non-crystalline InGaZnO₄, In atom (neighbours O at 2.04, 2.11, 2.16, 2.24 and 2.26 Å; H at 2.13 Å; nearest metal Zn at 3.04 Å; 2.13 Å from the defect) at an O vacancy holding two H (charge +1; as two H on metals; the missing O was bonded to 3 In and 1 Zn; nearest metals Zn at 1.7 Å, In at 2.3 Å, In at 2.3 Å, In at 2.5 Å and Zn at 3.0 Å) by DFT-r2SCAN (remark: a learned potential made the glass; the structure isn't a minimum in HSE06; this form is never the stable one in HSE06) → net s spin on the atom (in its PAW sphere) 0.001 electrons, net p spin on the atom (in its PAW sphere) 0.007 electrons, net d spin on the atom (in its PAW sphere) 0.011 electrons